Relaxed structures from a DFT study of a Si dangling bond (backed by three Si) near the interface of HfSiO4 on Si(001)

They can include metastable forms and reference structures, such as a clean host or a free molecule. Learned potentials proposed many of the starting structures, and made any amorphous part.

A reaction's end (H6Hf19O89Si123), relaxed in HSE06:
237
Lattice="10.8885 0 0 0 10.8885 0 -1.2979 0.0441 32.6726" pbc="T T T"
O 1.212 3.946 0.118
O 3.6 6.84 0.108
O 9.26 1.432 0.175
Si 0.255 5.229 0.49
Si 4.83 5.796 0.459
Si 5.605 10.293 0.503
Si 8.12 2.507 0.644
Si 10.367 0.358 0.723
Si 2.547 7.94 0.745
Si 7.428 8.738 0.678
Si 2.291 2.899 0.791
Si 6.481 1.279 1.794
Si 9.335 4.191 1.759
Si 6.462 6.909 1.805
Si 3.852 4.18 1.932
Si 3.824 9.556 1.881
Si 9.202 9.603 1.939
Si 1.045 1.433 2.081
Si 1.101 6.748 2.083
Si 7.89 5.513 3.102
Si 5.198 2.722 3.18
Si 2.464 0.018 3.264
Si 7.851 0.06 3.309
Si 10.579 2.863 3.318
Si 5.127 8.178 3.29
Si 10.564 8.193 3.258
Si 2.507 5.455 3.406
Si 6.572 4.117 4.521
Si 3.812 1.41 4.595
Si 9.224 1.45 4.631
Si 9.191 6.834 4.585
Si 1.084 9.545 4.601
Si 6.497 9.557 4.637
Si 1.083 4.125 4.703
Si 3.827 6.855 4.712
Si 10.613 0.053 5.938
Si 5.148 0.048 5.977
Si 2.447 2.732 5.997
Si 7.88 2.797 5.976
Si 5.221 5.456 5.956
Si 10.578 5.51 5.977
Si 2.43 8.219 6.007
Si 7.863 8.19 5.976
Si 1.077 1.378 7.349
Si 6.52 1.416 7.315
Si 3.826 4.118 7.309
Si 1.056 6.857 7.334
Si 9.251 9.572 7.293
Si 9.244 4.138 7.351
Si 6.532 6.823 7.36
Si 3.792 9.584 7.358
Si 7.885 0.037 8.648
Si 2.446 5.486 8.646
Si 2.433 0.038 8.727
Si -0.282 2.76 8.694
Si 5.173 2.771 8.676
Si 7.893 5.481 8.73
Si -0.291 8.225 8.675
Si 5.156 8.2 8.7
Si 3.827 1.422 10.037
Si 9.217 1.39 10.03
Si 1.11 4.132 10.024
Si 3.773 6.836 10.046
Si 6.546 9.569 10.037
Si 6.512 4.113 10.071
Si 9.257 6.873 10.052
Si 1.064 9.547 10.064
Si -0.317 0.025 11.379
Si 5.188 0.057 11.38
Si 7.851 2.718 11.419
Si 2.497 2.801 11.386
Si -0.249 5.507 11.367
Si 5.142 5.491 11.406
Si 2.422 8.185 11.431
Si 7.89 8.21 11.422
Si 1.106 1.398 12.627
Si 9.25 4.135 12.655
Si 3.836 9.577 12.711
Si 6.489 1.372 12.843
Si 3.834 4.141 12.825
Si 1.072 6.821 12.819
Si 6.497 6.85 12.76
Si 9.232 9.577 12.799
Si -0.229 2.776 13.919
Si 2.448 0.061 13.993
Si 7.856 5.419 14.032
Si 5.173 8.266 14.131
Si 5.157 2.765 14.233
Si 2.472 5.495 14.197
Si -0.319 8.19 14.153
Si 7.846 10.88 14.205
Si 9.314 1.468 15.279
Si 1.058 4.055 15.406
Si 9.089 6.841 15.42
Si 1.157 9.579 15.38
Si 3.673 1.399 15.496
Si 3.864 6.894 15.534
Si 6.611 4.093 15.563
Si 6.521 9.508 15.68
Si -0.126 0.209 16.574
Si -0.497 5.32 16.567
Si 5.631 5.896 16.695
Si 8.362 2.984 16.784
Si 2.741 8.547 16.808
Si 4.897 10.807 16.818
Si 2.011 2.457 16.868
Si 7.329 7.56 16.88
O 9.365 4.22 17.224
O 0.905 1.282 17.33
O 3.845 9.662 17.514
H 9.993 10.352 17.599
O 0.312 6.197 17.664
O 5.354 0.827 18.109
O 8.212 2.072 18.097
H 5.248 5.535 18.081
O 2.076 8.225 18.266
O 2.361 2.985 18.355
O 7.641 7.549 18.49
Hf 0.59 7.181 19.296
O 3.158 0.663 19.622
Si 4.789 1.016 19.606
O -0.32 0.465 19.827
O 9.92 8.575 19.767
Hf 3.2 9.434 19.88
Hf 8.836 1.742 19.952
Hf 1.528 2.123 19.982
O 9.819 5.902 20.01
O 4.156 7.751 20.061
O 5.092 2.466 20.223
O -0.112 3.276 20.153
O 7.505 0.411 20.305
O 4.346 5.069 20.252
O 1.958 6.271 20.304
O 1.274 9.237 20.32
O 8.333 3.657 20.45
Hf 8.248 7.306 20.358
Si -0.225 9.859 20.495
O 5.203 10.557 20.474
Si 9.721 4.406 20.723
Si 3.523 6.395 20.718
Si 4.252 3.641 21.004
O 2.713 3.195 21.085
O 7.593 9.001 21.267
Si 6.624 10.379 21.44
O 7.059 6.245 21.662
O 1.391 0.968 21.88
O 3.171 9.777 22.048
O 9.334 1.671 22.105
O -0.613 9.92 22.055
O 9.964 4.751 22.295
O 3.626 6.617 22.294
O 9.295 7.376 22.346
O 4.911 3.894 22.497
O 5.739 9.26 22.61
Si 2.666 0.31 22.706
O 6.925 0.576 22.657
O 3.826 1.369 22.926
Si 8.026 1.678 23.123
Si 9.663 6.053 23.219
Hf 7.347 8.016 23.189
Hf -0.18 0.409 23.302
Hf 6.564 5.05 23.326
Hf 4.135 8.211 23.335
O 7.344 3.118 23.367
O 5.739 6.976 23.892
O 2.087 7.995 24.026
O 8.255 5.914 24.053
O 1.845 10.91 24.086
Hf 4.574 2.697 24.198
O 0.046 6.199 24.179
O 8.917 1.005 24.347
O 7.858 9.136 24.662
Si 1.343 6.825 24.885
O -0.228 10.035 24.943
O 5.676 1.324 25.017
O 5.63 4.393 25.164
O 2.434 5.671 25.226
O 3.944 9.22 25.194
O 3.018 3.13 25.33
Hf 1.728 9.447 25.709
Hf 8.868 10.323 25.793
Si 2.533 4.395 26.216
O 0.964 7.692 26.197
Si 5.918 1.108 26.574
Si 4.514 9.29 26.714
O 7.449 0.675 26.909
O 1.083 4.267 26.946
O -1.047 1.165 26.963
O 5.639 8.181 27.065
O 5.057 10.752 27.078
Hf 5.717 4.43 27.211
O 1.218 10.645 27.206
O 5.645 2.505 27.3
O 9.015 9.179 27.401
O 3.598 4.615 27.45
O 3.176 9.114 27.582
O 7.636 4.722 27.727
Si 0.218 0.77 27.832
O 1.137 2.007 28.419
O 5.181 6.159 28.649
Si 5.813 7.654 28.607
Hf 8.416 1.086 28.672
Hf 0.606 4.089 28.787
O 9.578 3.197 28.863
O 7.402 7.674 28.947
Si 8.497 8.882 28.893
Si 8.657 4.584 28.97
O 3.542 0.843 29.097
O -0.914 5.592 29.069
O -0.577 0.295 29.194
O 7.856 10.253 29.446
Si 2.31 1.69 29.602
O 5.267 3.819 29.556
O 4.971 8.589 29.616
Hf 3.686 5.037 29.721
O 1.62 5.708 29.656
Hf 3.359 9.785 29.701
O 7.171 2.053 29.772
O -1.07 8.497 29.82
O 2.413 3.303 29.903
O 1.633 8.791 29.962
O 7.747 4.514 30.311
Si 6.565 3.38 30.426
Hf 0.173 7.002 30.424
O 1.585 0.66 30.631
Hf 0.19 10.095 30.763
H 6.036 8.681 31.098
O 3.954 5.395 31.609
O 3.894 10.249 31.6
O -0.936 6.083 31.747
O 6.659 8.506 31.822
O 6.141 3.172 31.961
H 6.915 6.318 32.097
O 0.402 8.416 32.071
O -1.017 10.796 32.09
H 1.687 2.237 32.367
H 6.777 5.683 32.463
